{"compound": "Ag2ZnAlF7", "space_group": "Imma", "method": "DFT (r2SCAN)", "formation energy [eV per atom]": -2.57}
{"compound": "CsY14Ni7Si7Cl14", "space_group": "P-6", "method": "r²SCAN+rVV10", "formation energy [eV per atom]": -1.70}
{"compound": "Zr24RuW7N48", "space_group": "Cm", "method": "DFT (r2SCAN)", "formation energy [eV per atom]": -1.34}
{"compound": "Nb49Ge15", "space_group": "P1", "system": "NSP calculation", "method": "DFT (r2SCAN)", "formation energy [eV per atom]": -0.32}
{"compound": "Ra3Mo2O9", "space_group": "R-3c", "method": "hybrid DFT (HSE06)", "formation energy [eV per atom]": -2.50}
{"compound": "tin monophosphide", "space_group": "P-3m1", "method": "r²SCAN+rVV10", "formation energy [eV per atom]": 0.03}
{"compound": "monocalcium gallate", "space_group": "P21/m", "method": "DFT (r2SCAN)", "formation energy [eV per atom]": -2.43}
{"compound": "Cd(NH3)2F2", "space_group": "C2", "method": "r²SCAN+D4", "formation energy [eV per atom]": -0.98}